Simulation summary

When S substituting for F (site 4 of 5) in NaZr2VF11 in C2/m (1 in 22) is calculated with rMS-RPBEl (remark: doubtful: it includes the strain energy of another functional's geometry), the substitutional energy is 4.5 eV. When an As-for-N substitution (site 1 of 2) in CoSb2-type iridium pernitride (1/32 substitution) is calculated with r2SCAN+D3(BJ) (remark: doubtful: the cell isn't fully relaxed), the substitutional energy is 2.1 eV. We ran DFT (LDA) on an In-for-Pb substitution (site 2 of 3) in Pb4Se3Te in Imm2 (1/16 substitution) (remark: doubtful: it includes the strain energy of another functional's geometry) and found that its substitutional energy is 0.4 eV. We ran DFT (PBEsol) on a Lu-for-Ti substitution in rutile titanium dioxide in P4_2/mnm (1/8 substitution) and found that its substitutional energy is 1.5 eV. We ran DFT (LDA) on an Au-for-Hg substitution (site 3 of 4) in cadmium mercury telluride CdHg2Te3 in P3m1 (1/12 substitution) (remark: doubtful: it includes the strain energy of another functional's geometry) and found that its substitutional energy is 0.5 eV. We ran HSE06+D3(BJ) on a Cu-for-Ag substitution in silver tricyanomethanide (AgC4N3) in Ima2 (1/4 substitution) and found that its substitutional energy is -0.5 eV. When Ga substituting for Si in BaAu2SiSe4 in I222 (1 in 4) is calculated with r2SCAN+rVV10+SOC (remark: doubtful: it includes the strain energy of another functional's geometry), the substitutional energy is -0.3 eV. When Ce substituting for W in W in Im-3m (1 in 32) is calculated with r2SCAN+D3(BJ)-ATM+SOC, the substitutional energy is 3.0 eV. When a Ga-for-Sn substitution in silver bismuth tin sulfide AgBiSnS4 in Imma (1/4 substitution) is calculated with DFT (r2SCAN), the substitutional energy is 0.3 eV. When a Cr-for-Nb substitution in niobium aluminum carbide Nb3Al2C in P4_132 (1/24 substitution) is calculated with DFT (PBEsol) (remark: doubtful), the substitutional energy is 1.2 eV. When a Hg-for-In substitution in Mg5PdIn intermetallic in P4/mmm (1/4 substitution) is calculated with DFT (r2SCAN), the substitutional energy is -0.1 eV. We ran r2SCAN+SOC on a Hf-for-Ti substitution in Heusler TiCu2Al (1/8 substitution) and found that its substitutional energy is 0.0 eV. When a Pt-for-Pd substitution in ZrPdAl5 intermetallic in P4/mmm (1/4 substitution) is calculated with PET-OMat-S (machine-learned potential), the substitutional energy is -0.7 eV. We ran DFT (PBEsol) on a Ga-for-Si substitution in Ag2SiS3 in Cmc2_1 (1/6 substitution) and found that its substitutional energy is 0.4 eV. We ran DFT (PBEsol) on a Si-for-As substitution (site 2 of 4) in Al5As4Sb in Cm (1/20 substitution) and found that its substitutional energy is 1.8 eV. When a Nb-for-Mn substitution in manganese ditelluride (MnTe2) in Cmcm (1/8 substitution) is calculated with optB88-vdW (remark: doubtful: it includes the strain energy of another functional's geometry), the substitutional energy is -0.5 eV.